Simulation summary

Within r2SCAN, the (11-20) Ca3WO6 surface [#148] (half a layer of O termination above Ca, CaO2, 2 O, 2 W, 2 O, CaO2, Ca, 2 O and 2 Ca, from the bulk band edges) is found to have an E_vac − E_VBM of 5.91 eV.
the (0 1 0) CrVMoO7 surface [#2] (O termination above CrO2, from the bulk band edges) was studied in HSE06, where its E_vac − E_VBM equals 7.93 eV.
the (1 0 1) scheelite-type KReO4 surface (O termination above O, Re and O, from the bulk band edges) was studied in r2SCAN, where its E_vac − E_VBM equals 9.17 eV.
Within r2SCAN, the (110) surface of Mg2Ge3O8 [C2/m] (ending in O over O and Mg, from the bulk band edges) is found to have an E_vac − E_VBM of 7.99 eV.
the (0 0 1) SrMnF4 surface [#88] (2 F termination above SrMn, from the bulk band edges) was studied in r²SCAN+U, where its E_vac − E_VBM equals 7.06 eV.
Within r2SCAN, the (1 0 1) MgGeP2 surface [#122] (half a layer of P termination above Mg, from the bulk band edges) is found to have an E_vac − E_VBM of 4.87 eV.
the (1 0 5) Cu2MgSiS4 surface [#121] (S termination above Cu, Si, S and S, from the bulk band edges) was studied in HSE06, where its E_vac − E_VBM equals 5.95 eV.
the (1 0 1) Pd2US4 surface [#88] (S termination above 3 Pd, from the bulk band edges) was studied in r2SCAN, where its E_vac − E_VBM equals 5.48 eV.
The (100) surface of SrMgGe [Pnma] (ending in Sr over Mg, from the bulk band edges) was studied in HSE06, where its E_vac − E_VBM equals 1.92 eV.
the (0 0 1) Ag3SbF12 surface [#2] (F termination above 2 F, from the bulk band edges) was studied in r2SCAN, where its E_vac − E_VBM equals 8.48 eV.
the (2 0 -1) ordered CuInTe1.5S0.5 surface [#5] (Te termination above In, Te and In, from the bulk band edges) was studied in HSE06, where its E_vac − E_VBM equals 5.16 eV.
the (0 0 1) stannite-type Cu2FeSnSe4 surface (half a layer of Cu termination above 2 Se, from the bulk band edges) was studied in r2SCAN, where its E_vac − E_VBM equals 4.91 eV.
The (21-30) surface of 8H-ZnS [P63mc] (ending in half a plane of Zn2S2 over Zn3S3, from the bulk band edges) was studied in r2SCAN, where its E_vac − E_VBM equals 6.43 eV. When ZnS (phase not stated) is measured, the ionisation energy is 7.5 eV.
Within r²SCAN+rVV10, the (0 0 1) SbS2 surface [#12] (Sb termination above S, from the bulk band edges) is found to have an E_vac − E_VBM of 4.89 eV.
Within r2SCAN, the (1 1 -1) Cu2ZnSiSe3S surface [#8] (half a layer of Zn termination above Se, from the bulk band edges) is found to have an E_vac − E_VBM of 4.89 eV.
Within r²SCAN+rVV10, the (0001) Sb2TeSe2 surface [#166] (Se termination above Sb, from the bulk band edges) is found to have an E_vac − E_VBM of 5.29 eV.
the (0001) BiSb3Te6 surface [#160] (Te termination above Sb, Te and Bi, from the bulk band edges) was studied in r²SCAN+rVV10, where its E_vac − E_VBM equals 4.71 eV.
Within HSE06, the (010) surface of ZrVO4 [P2/c] (ending in 2 O over Zr, from the bulk band edges) is found to have an E_vac − E_VBM of 7.52 eV.
the (1 1 1) CdAl4O7 surface [#15] (Cd termination above Al, from the bulk band edges) was studied in HSE06, where its E_vac − E_VBM equals 8.68 eV.
the (0 1 1) Cs(NH3)OH surface [#14] (H termination above 2 H (out of 3 H), H (out of 3 H) and NO, from the bulk band edges) was studied in r²SCAN+rVV10, where its E_vac − E_VBM equals 4.55 eV.
Within HSE06, the (0 0 1) Ag2Mg2SeO6 surface [#12] (half a layer of Ag termination above 3 O, from the bulk band edges) is found to have an E_vac − E_VBM of 3.88 eV.
Within HSE06, the (2 1 1) CsSH surface [#87] (H termination above Cs2S2, from the bulk band edges) is found to have an E_vac − E_VBM of 5.10 eV.
the (1 1 0) NaMg(SO4)F surface [#15] (O termination above NaSO, from the bulk band edges) was studied in r2SCAN, where its E_vac − E_VBM equals 8.47 eV.
Within r2SCAN, the (10-10) NaTb(SO4)2·H2O surface [#152] (O termination above O and O, from the bulk band edges) (remark: 4f levels left out) is found to have an E_vac − E_VBM of 8.16 eV.